Computed values

Compound; Space group; Case; Theory; Remark; Result
AlIn2ScN4; P2/m; point defect Vac_{In}^0 (site 1 of 2), 32-atom supercell, elemental reference states; LDA; doubtful: it includes the strain energy of another functional's geometry; defect formation enthalpy ΔH_f 3.26 eV
Pt2FeTa (100) surface; I4/mmm; 7.7 Å thick; HISS; -; net magnetization 0.82 μ_B/atom
Zn6S5Se; C2; neutral Se-on-S antisite (site 1 of 3), 36-atom cell, from the pure elements; HSE06; -; defect formation enthalpy ΔH_f 0.24 eV
ZnS; P3m1; point defect Sc_{Zn} (site 1 of 8), on 1 of 24 sublattice sites; r²SCAN; doubtful: the moment doesn't fit the electron count, so bands are partly filled on this k-mesh; "M_tot per cell 0.875 Bohr magnetons; largest on-site spin moment 0.495 Bohr magnetons"
Sn2AuPdLa (010) surface; P21/m; 6.9 Å thick; HSE06; -; theoretical band gap 0.00 eV
BaRhIrSn2; P4/nmm; (100) surface, 4.6 Å film; r2SCAN+SOC; -; near-Fermi-level density of states (DOS, window half-width ≈ 0.2 eV) 0.591 states/eV per atom
HgBeS2 (11-20) surface; R3m; 3.7 Å thick; HSE06; -; γ_surf 0.07 J/m²
CaLaInSn; F-43m; neutral Sn-on-Ca antisite, 32-atom cell; r2SCAN+SOC; -; near-Fermi-level density of states (DOS, window half-width ≈ 0.4 eV) 0.591 states/eV per atom